At the transition-state theory on RPBE with PBEsol's prefactor level, a single Cu adatom on one layer of pseudomorphic Ru on Rh(111) (remark: not checked against measurements; the added element's arrangement is assumed) shows a single-path hopping rate in the most favorable direction at 25 °C of 4.5e+10 s⁻¹ and a single-path hopping rate in the most favorable direction at 100 °C of 9.7e+10 s⁻¹.
At the transition-state theory on PBEsol with r2SCAN+rVV10's prefactor level, a single Mn adatom on monolayer WSe2 (remark: the same calculation in r2SCAN+rVV10 missed its lab check on barriers) shows a single-path hopping rate in the most favorable direction at 25 °C of 1.3e+08 s⁻¹, a single-path hopping rate in the most favorable direction at 100 °C of 1e+09 s⁻¹, a single-path hopping rate in the most favorable direction at 250 °C of 1.1e+10 s⁻¹ and a single-path hopping rate in the most favorable direction at 400 °C of 3.9e+10 s⁻¹.